Simulation summary

Within WC, Ni$_5$PtFe$_2$ (Cmmm) (+1.5% (001) biaxial strain, out-of-plane dimension fixed) is found to have a total magnetic moment per atom of 1.21 Bohr magnetons per atom.
Within HSE06, ErAlSi2 (P-3m1) is found to have a total magnetic moment per atom of 0.75 Bohr magnetons per atom.
Ni$_9$Rh$_2$Cr (P4/mmm) was studied in LDA, where its total magnetic moment per atom equals 0.16 Bohr magnetons per atom.
GaNiPtRh (F$\bar{4}$3m) (under biaxial strain of +1.5% in the (110) plane) was studied in r²SCAN, where its total magnetic moment per atom equals 0.31 Bohr magnetons per atom.
Within r²SCAN, Pb$_2$Ir$_3$Co$_3$Ca$_4$ (R$\bar{3}$m) (under biaxial strain of +3% in the (0001) plane) is found to have a total magnetic moment per atom of 0.40 Bohr magnetons per atom.
Within LDA, PbFeBa$_2$S$_6$ (P4/mmm) is found to have a total magnetic moment per atom of 0.31 Bohr magnetons per atom.
InCo$_2$U (Fm$\bar{3}$m) was studied in LDA, where its total magnetic moment per atom equals 0.09 Bohr magnetons per atom.
Ga$_4$Ni$_5$Mn (P4/mmm) was studied in WC, where its total magnetic moment per atom equals 0.43 Bohr magnetons per atom.
Within BEEF-vdW, CoNiCl6 (R3m) is found to have a total magnetic moment per atom of 0.12 Bohr magnetons per atom.
Within PBEsol, Cr$_2$FeSrO$_8$ (P$\bar{3}$m1) (uniaxial strain ∥ [11$\bar{2}$0]: +2%, transverse dimensions constant) is found to have a total magnetic moment per atom of 0.33 Bohr magnetons per atom.
Mn$_3$GeSn$_2$ (P6/mmm) (alternating spin-up and spin-down (0001) planes) was studied in TPSS, where its total magnetic moment per atom equals 0.00 Bohr magnetons per atom.
FeScC$_2$ (Amm2) (+1.6% (001) biaxial strain, out-of-plane dimension fixed) was studied in HSE06, where its total magnetic moment per atom equals 0.46 Bohr magnetons per atom.